Calculated properties

Task: estimate the vdW-DF2 result for the (001) surface of In2O3 (C2/m) (13.2 Å film) (remark: doubtful: it includes the strain energy of another functional's geometry).
Answer: γ_surf 0.81 J/m2

Task: estimate the RPBE result for the (11-20) surface of rhombohedral GeTe (8.3 Å thick film) (remark: doubtful: it includes the strain energy of another functional's geometry).
Answer: γ_surf 0.05 J/m2

Task: estimate the BLYP result for the (001) surface of alpha-ZrSi (Pnma) (5.3 Å film) (remark: doubtful: it includes the strain energy of another functional's geometry).
Answer: γ_surf 1.81 J/m2

Q: What does PET-OMAD-S (machine-learned potential) give for the (11-20) surface of titanium tantalum niobium carbide TiTa2NbC4 (#160) (7.9 Å thick film)?
A: The γ_surf is 3.59 J/m2.

Q: What does EAM (force field) give for the (111) surface of Al2Ti intermetallic (#225) (17.8 Å thick film)?
A: The γ_surf is 0.78 J/m2.

Task: estimate the PET-MAD-S 1.6 (machine-learned potential) result for the (100) surface of GaIn3Se2Te2 (#5) (12.2 Å thick film) (remark: doubtful: the cells may differ in a second way, such as a distortion that only some of them made, so their differences needn't come from the stated change).
Answer: γ_surf 0.13 J/m2

Task: estimate the GGA-PBEsol result for the (100) surface of hafnium cobalt nickel silicide HfCoNiSi2 (#119) (7.5 Å thick film) (remark: doubtful: it includes the strain energy of another functional's geometry).
Answer: γ_surf 2.60 J/m2

Task: estimate the GGA-PBEsol result for the (100) surface of hafnium silicide Hf3Si2 (#127) (7.0 Å thick film).
Answer: γ_surf 2.59 J/m2

Q: What does GGA-PBEsol give for the (010) surface of magnesium tin sulfide Mg2SnS3 (#71) (5.5 Å thick film)?
A: The γ_surf is 0.21 J/m2.

Task: estimate the PBE+D3 result for the (11-20) surface of CuPt-ordered GaAlAs2 (R3m) (8.1 Å film) (remark: doubtful: it includes the strain energy of another functional's geometry).
Answer: γ_surf 0.81 J/m2

Task: estimate the PBEsol+D3(BJ) result for the (100) surface of GeO4Si (#12) (8.7 Å thick film) (remark: doubtful: it includes the strain energy of another functional's geometry).
Answer: γ_surf 2.25 J/m2

Task: estimate the GGA-PBEsol result for the (110) surface of TiCoBi intermetallic (#216) (10.5 Å thick film).
Answer: γ_surf 1.64 J/m2